Simulation summary

With r2SCAN meta-GGA, we obtain for Th₂NiC₂ [I4/mmm] a minimum eigenvalue of the electron-phonon resistivity tensor ρ_e-ph at 300 K of 20.99 μΩ·cm, a resistivity anisotropy ρ_max/ρ_min of 1.62, a Ziman resistivity ρ_e-ph at T = 77 K (r²SCAN) of 2.62 μΩ·cm, a r2SCAN relative temperature coefficient of the electron-phonon resistivity, d(ln ρ)/dT, at 300 K of 0.444 % per K, a τ_Drude (300 K, r2SCAN) of 29.6 fs and an unscreened plasma frequency ω_p from the r²SCAN functional of 2.42 eV. With GGA-PBEsol, we obtain for MnCo₂ [I4/mmm] a minimum eigenvalue of the electron-phonon resistivity tensor ρ_e-ph at 300 K of 16.25 μΩ·cm, a mean spin polarisation of the phonon-limited current of 46 %, an absolute value of the average spin polarisation of the phonon-limited current of 46 % and a phonon-limited current spin polarization P, maximized over direction of 63 %. With r2SCAN meta-GGA, we obtain for TiZn₃Si [P4/nmm] (spin-orbit: if heavy) a minimum eigenvalue of the electron-phonon resistivity tensor ρ_e-ph at 300 K of 22.39 μΩ·cm, a resistivity anisotropy ρ_max/ρ_min of 1.64, a phonon contribution to the resistivity at 77 K from Ziman's formula with the r2SCAN functional and any spin-orbit coupling (SOC) correction of 3.70 μΩ·cm, a temperature coefficient of the phonon-limited resistivity at 300 K (r2SCAN, with any spin-orbit correction) of 0.374 % per K, an electron Drude lifetime τ_D at T = 300 K from r2SCAN, with spin–orbit correction if any of 12.6 fs and a r2SCAN plasma energy including any spin-orbit correction of 3.89 eV. Calculations on Mo₂RuAl₄B₂ [I-4m2] with r2SCAN meta-GGA yield a minimum eigenvalue of the electron-phonon resistivity tensor ρ_e-ph at 300 K of 22.38 μΩ·cm.